{"compound": "gas-phase dissociation LaH(OiPr)2⁻ → La(OiPr)2⁻ + H", "method": "ωB97M-V//ωB97X-D3(BJ)", "remark": "not checked against measurements", "dissociation energy at 0 K [eV]": 2.67}
{"compound": "gas-phase dissociation Se(NH2)(OtBu)⁻ → Se(NH2) + OtBu⁻", "method": "ωB97M-V//ωB97X-D3(BJ)", "remark": "not checked against measurements", "dissociation energy at 0 K [eV]": 0.71}
{"compound": "gas-phase dissociation GeCl3(NMe2)⁺ → GeCl3 + NMe2⁺ (rearranged)", "method": "ωB97M-V//ωB97X-D3(BJ)", "remark": "not checked against measurements", "dissociation energy at 0 K [eV]": 0.34}
{"compound": "the gas-phase dissociation Se(OH)(OtBu)⁻ → Se(OH) + OtBu⁻", "method": "ωB97M-V//ωB97X-D3(BJ)", "remark": "not checked against measurements", "dissociation energy at 0 K [eV]": 1.39}
{"compound": "gas-phase dissociation Ge(hmds)(OH)⁺ → Ge(hmds) + OH⁺", "system": "hmds: bis(trimethylsilyl)amido", "method": "ωB97M-V//ωB97X-D3(BJ)", "remark": "not checked against measurements", "dissociation energy at 0 K [eV]": 9.28}
{"compound": "the gas-phase dissociation HfEt(NMe2)⁺ (rearranged) → HfEt + NMe2⁺ (rearranged)", "method": "ωB97M-V//ωB97X-D3(BJ)", "remark": "not checked against measurements", "dissociation energy at 0 K [eV]": 3.77}
{"compound": "the gas-phase dissociation Pt(MeCp)Me2(NH2)⁻ (rearranged) → Pt(MeCp)Me(NH2) + CH3⁻", "method": "ωB97M-V//ωB97X-D3(BJ)", "remark": "not checked against measurements", "dissociation energy at 0 K [eV]": 2.79}
{"compound": "gas-phase dissociation Zr(NMe2)⁺ (rearranged) → Zr + NMe2⁺ (rearranged)", "method": "ωB97M-V//ωB97X-D3(BJ)", "remark": "not checked against measurements; an atom's spin-orbit lowering may be too small", "dissociation energy at 0 K [eV]": 3.44}
{"compound": "gas-phase dissociation CoCp(PMe3)⁺ → CoCp + PMe3⁺", "method": "ωB97M-V//ωB97X-D3(BJ)", "remark": "not checked against measurements", "dissociation energy at 0 K [eV]": 3.85}
{"compound": "gas-phase dissociation Sc(NH2)(NEtMe)2⁺ (rearranged) → Sc(NH2)(NEtMe)⁺ (rearranged) + NEtMe", "method": "ωB97M-V//ωB97X-D3(BJ)", "remark": "not checked against measurements", "dissociation energy at 0 K [eV]": 2.09}
{"compound": "gas-phase dissociation CrCp(CO)2(NO)⁺ → Cr(CO)2(NO)⁺ + Cp", "method": "ωB97M-V//ωB97X-D3(BJ)", "remark": "not checked against measurements; far from the other functionals; the double hybrid and the other functionals disagree; spin-contaminated; a ground state's spin is unsure", "dissociation energy at 0 K [eV]": 3.85}
{"compound": "gas-phase dissociation Ru(acac)2(cod)⁺ → Ru(acac)2 + cod⁺", "system": "acac: acetylacetonato, cod: 1,5-cyclooctadiene", "method": "ωB97M-V//ωB97X-D3(BJ)", "remark": "not checked against measurements", "dissociation energy at 0 K [eV]": 4.37}
{"compound": "gas-phase dissociation La(NH2)(OEt)2⁺ → La(OEt)2⁺ + NH2", "method": "ωB97M-V//ωB97X-D3(BJ)", "remark": "not checked against measurements", "dissociation energy at 0 K [eV]": 1.13}
{"compound": "gas-phase dissociation Hf(GeH3)(NMe2)3⁺ → Hf(NMe2)3⁺ + GeH3", "method": "ωB97M-V//ωB97X-D3(BJ)", "remark": "not checked against measurements", "dissociation energy at 0 K [eV]": 0.79}
{"compound": "the gas-phase dissociation Y(NH2)(NEtMe)2⁻ → Y(NEtMe)2 + NH2⁻", "method": "ωB97M-V//ωB97X-D3(BJ)", "remark": "not checked against measurements", "dissociation energy at 0 K [eV]": 3.82}
{"compound": "gas-phase dissociation Ti(OtBu)4⁻ → Ti(OtBu)3 + OtBu⁻", "method": "ωB97M-V//ωB97X-D3(BJ)", "remark": "not checked against measurements", "dissociation energy at 0 K [eV]": 2.99}
{"compound": "gas-phase dissociation YCl2(NiPr2)⁻ (rearranged) → YCl2⁻ + NiPr2", "method": "ωB97M-V//ωB97X-D3(BJ)", "remark": "not checked against measurements", "dissociation energy at 0 K [eV]": 3.17}
{"compound": "gas-phase unimolecular decomposition of the V(NCO)4 cation to the V(NCO)3 cation and neutral NCO", "method": "ωB97M-V//ωB97X-D3(BJ)", "remark": "not checked against measurements", "dissociation energy at 0 K [eV]": 3.04}
{"compound": "gas-phase dissociation La(NMe2)2(OH)⁻ → La(NMe2)(OH) + NMe2⁻", "method": "ωB97M-V//ωB97X-D3(BJ)", "remark": "not checked against measurements", "dissociation energy at 0 K [eV]": 3.19}
{"compound": "gas-phase dissociation Hf(OMe)4(SMe2)⁻ (in loosely held pieces) → Hf(OMe)4⁻ + Me2S", "method": "ωB97M-V//ωB97X-D3(BJ)", "remark": "not checked against measurements", "dissociation energy at 0 K [eV]": 1.26}
{"compound": "gas-phase dissociation GaMe3(PH3)⁻ → GaMe2(PH3)⁻ (as loosely held pieces) + CH3", "method": "ωB97M-V//ωB97X-D3(BJ)", "remark": "not checked against measurements; the ion is at best metastable; a dipole-bound anion wouldn't show in this basis", "dissociation energy at 0 K [eV]": 2.10}
{"compound": "gas-phase dissociation Si(NMe2)(OH)⁺ → Si(OH) + NMe2⁺ (rearranged)", "method": "ωB97M-V//ωB97X-D3(BJ)", "remark": "not checked against measurements", "dissociation energy at 0 K [eV]": 1.49}
{"compound": "the gas-phase dissociation Co(EtCp)F⁺ → CoF⁺ + EtCp", "method": "ωB97M-V//ωB97X-D3(BJ)", "remark": "not checked against measurements; a ground state's spin is unsure; spin-contaminated", "dissociation energy at 0 K [eV]": 4.07}